## m-hafnium(IV) oxide, nitrogen-niobium pair (NO–NbHf), S = 1/2 center of charge +1 and roughly C1 symmetry, on the O site coordinated by 3 Hf at 2.08 Å on average
r²SCAN on HSE06 geometries results
remark: this charge is never the stable one
sum of Hf atomic spin populations: -0.01 electrons
sum of N atomic spin populations: 0.81 electrons
sum of Nb atomic spin populations: -0.02 electrons
sum of O atomic spin populations: 0.22 electrons

## HfZrO4 (hafnium zirconate) in Pc, lanthanum-tantalum pair (LaHf–TaHf), polar o-phase, (001) planes stacked Hf/Zr/Hf/Zr, q = +1, spin state S = 1/2, local symmetry ~C1
HSE06 results
remark: a lower, rearranged state exists
sum of Hf atomic spin populations: -0.02 electrons
sum of La atomic spin populations: 0.03 electrons
sum of O atomic spin populations: 0.99 electrons
sum of Ta atomic spin populations: 0.00 electrons
sum of Zr atomic spin populations: -0.01 electrons